First-principles data

Calculations on a Mn atom (in C7H9Mn; bonded to 5 C, and to Si of the surface) of the adsorbed product of the step Si-H* + Mn(EtCp)2 → Si-Mn(EtCp)* + EtCpH on 2×1-reconstructed Si(100) slab with both atoms of every dimer singly H-terminated (coverage 0.85 per nm²) with PBEsol ΔSCF on r²SCAN+rVV10 geometries (remark: not checked against measurements; the free molecule's spin state is unsure; the product may have lower forms; less sure, as electrons probably drifted into a level that the hole pulls down; about the mean of a spin-split line; less sure for a transition metal in a compound) yield a core-level Mn 2p3/2 binding-energy shift (relative to Mn bonded to 8 C in gaseous Mn(MeCp)(CO)3) of -0.96 eV.